Simulation summary

We ran scalar-relativistic r²SCAN on an isolated pair of neutral Al and Rh atoms (lowest electronic state found) and found that its highest occupied orbital energy (0.5 Å apart) is -4.65 eV, its highest occupied orbital energy (0.6 Å apart) is -5.42 eV, its highest occupied orbital energy (0.7 Å apart) is -5.43 eV, its highest occupied orbital energy (0.8 Å apart) is -4.65 eV, its highest occupied orbital energy (0.9 Å apart) is -4.07 eV and its highest occupied orbital energy (1 Å apart) is -3.41 eV.
When a Hf atom (bonded to 4 Cl, and to 2 O of the surface) of intact adsorbed HfCl4 on amorphous SiO2 surface with Si-CH3 species at an areal density of 4.1 nm⁻² (coverage 0.69 × 10¹⁴ cm⁻²) is calculated with HSE06 ΔSCF on r²SCAN+rVV10 geometries (remark: not checked against measurements; one small patch, and a learned potential made the glass; at best metastable, as a reacted form is lower; less sure for a transition metal in a compound), the core-level Hf 4f7/2 binding-energy shift (relative to Hf bonded to 4 Cl in gaseous HfCl4) is -2.05 eV.
When the reaction O-[C4H12NSi]* + Ru(EtCp)2 → O-Ru(EtCp)* + [C4H12NSi]EtCp (Ru(EtCp)2 = bis(ethylcyclopentadienyl)ruthenium) at a full inhibitor layer of bis(dimethylamino)dimethylsilane (bound by SiMe2(NMe2)2 + H* → SiC4H12N* + C2H7N; 1.7 per nm²) on amorphous HfO2 film surface with an areal OH density of 6.7/nm² (1.19 nm² surface unit cell, gas-phase pressure of 10 Pa) is calculated with transition-state theory on rev-vdW-DF2//r²SCAN+rVV10 (remark: not checked against measurements; from a constrained structure, not a true saddle; one patch of a glass that a learned potential made; with estimated vibrations), the log10 of the rate constant of the reaction from the adsorbed state in s⁻¹ (250 °C) is -36.7.
We ran optB88-vdW//rev-vdW-DF2 on CH3C(C)C(C)CH3* → CH3C(C)CCH3* + C* on Ru(0001) (remark: not checked against measurements) and found that its reaction energy (each species adsorbed separately) is 0.40 eV.
When a Ga atom (bonded to 4 O; 3.37 Å from the defect) at an O vacancy (charge 0; the missing O was bonded to 2 In and 1 Zn; nearest metals In at 1.7 Å, In at 2.0 Å, Zn at 2.6 Å, Ga at 3.4 Å and Ga at 3.7 Å) in non-crystalline InGaZnO4 is calculated with HSE06 on r²SCAN geometries (remark: such values missed their lab check; a learned potential made the glass), the quadrupole coupling C_Q of ⁷¹Ga is -14.3 MHz.
When In on a lattice site in Si (charge 0, spin 1/2, about Cs symmetry, nucleus: Si with 4 Si at 2.35 to 2.36 Å, 3.72 Å from the atom with the most spin) is calculated with r²SCAN on HSE06 geometries (remark: the cell is far too small for this state), the net spin on the atom (in its Voronoi cell) is 0.022 electrons.
We ran rev-vdW-DF2 on the reaction CH2NH* → CHNH* + H* on Mo(110) (remark: not checked against measurements) and found that its reaction energy (each species adsorbed separately) is -0.63 eV.
When B on Si's site next to C on N's site in beta-Si3N4 (P63/m) (charge +1, spin 1/2, on the N site with 3 Si at a mean 1.73 Å, about C1 symmetry, nucleus: Si with 4 N at 1.70 to 1.90 Å, 2.71 Å from the atom with the most spin) is calculated with DD-PBE0 on HSE06 geometries (remark: the isotropic part lacks core polarization), the isotropic ²⁹Si hyperfine coupling a is -10.9 MHz and the axial ²⁹Si hyperfine coupling b (A∥ = a + 2b) is -0.67 MHz.
When the reaction O-H* + Mo(MeCp)(CO)2(NO) → O-Mo(CO)2(NO)* + MeCpH (Mo(MeCp)(CO)2(NO) = dicarbonyl(methylcyclopentadienyl)(nitrosyl)molybdenum) at a full inhibitor layer of bis(dimethylamino)dimethylsilane (bound by SiMe2(NMe2)2 + H* → SiC4H12N* + C2H7N; 1.8 per nm²), less one molecule per cell, on amorphous Al2O3 film surface with an areal OH density of 7.2/nm² (1.11 nm² surface unit cell, gas-phase pressure of 10 Pa) is calculated with transition-state theory on ωB97M-V//r²SCAN+rVV10 (remark: not checked against measurements; one patch of a glass that a learned potential made; the slab has a lower form; with estimated vibrations), the log10 of the net rate per site in s⁻¹, ignoring competing reactions (150 °C) is -8.8, the log10 of the net rate per site in s⁻¹, ignoring competing reactions (250 °C) is -7.5 and the log10 of the net rate per site in s⁻¹, ignoring competing reactions (350 °C) is -6.7.
When decomposition of adsorbed CH3NH to adsorbed CH3 and adsorbed NH on Al/Rh-terminated RhAl(110) is calculated with RPBE//rev-vdW-DF2, the activation barrier from the adsorbed reactant is 1.83 eV.
We ran r2SCAN on the bcc W grain boundary (Σ13, symmetric tilt, plane (431), rotation axis [-111]) and found that its radius of the largest interstitial hole, to the nearest nucleus is 2.10 Å.
When the gas-phase dissociative ionization e⁻ + TeH(SiMe3) → Te(SiMe3)⁺ + H + 2 e⁻ is calculated with ωB97M-V//ωB97X-D3(BJ) (remark: not checked against measurements), the thermochemical threshold energy at 0 K is 10.63 eV.